Calculated properties

Task: estimate the DFT-HSE06 result for the (11-20) surface of Ag4Cu3Al (#160) (slab thickness = 7.0 Å).
Answer: density of states within about 0.2 eV of the Fermi energy 0.231 states/eV per atom

Task: estimate the DFT-r2SCAN result for VWGeSi3 (#99).
Answer: density of states within about 0.2 eV of the Fermi energy 0.309 states/eV per atom